Simulation summary

Within r²SCAN+rVV10, strontium tin selenide (Sr$_{5}$SnSe$_{6}$) in C2/m is found to have a mean phonon frequency ⟨ω⟩ for Sr atoms of 117 cm-1, a mean phonon frequency ⟨ω⟩ for Sn atoms of 73 cm-1 and a mean phonon frequency ⟨ω⟩ for Se atoms of 119 cm-1. SrFe2OS2 in Pmmn was studied in HSE06, where its high-frequency dielectric constant equals 6.58, its index of refraction equals 2.57, its n$_{max}$ − n$_{min}$ equals 0.749, its reflectivity below the band gap equals 0.193 and its electronic polarizability equals 17.4 Å³ per formula unit. Valence-band holes in KHC$_{3}$O$_{2}$ in P2$_{1}$/c was studied in HSE06+SOC (remark: The holes are so heavy that they may hop rather than move in bands, which the calculation assumes), where its Seebeck coefficient α for a doping density of 1e+18/cm³ at 900 K equals 818 uV/K, its Seebeck coefficient α for a doping density of 1e+19/cm³ at 900 K equals 620 uV/K, its Seebeck coefficient α for a doping density of 1e+20/cm³ at 900 K equals 420 uV/K and its Seebeck coefficient α for a doping density of 1e+21/cm³ at 900 K equals 215 uV/K. Within HSE06+SOC, barium silver bismuth selenide (BaAgBiSe$_{3}$) in P2$_{1}$/m is found to have an intrinsic conductivity normalised by the scattering time τ along the axis of highest σ at 600 K of 0.0014 ×10¹⁸ per Ω m s, an intrinsic conductivity normalised by the scattering time τ along the axis of highest σ at 900 K of 0.054 ×10¹⁸ per Ω m s, a σ$_{2}$/τ (undoped, 600 K) of 0.00039 ×10¹⁸ per Ω m s, a σ$_{2}$/τ (undoped, 900 K) of 0.014 ×10¹⁸ per Ω m s, a σ$_{3}$/τ (undoped, 600 K) of 2.2e-05 ×10¹⁸ per Ω m s and a σ$_{3}$/τ (undoped, 900 K) of 0.00094 ×10¹⁸ per Ω m s.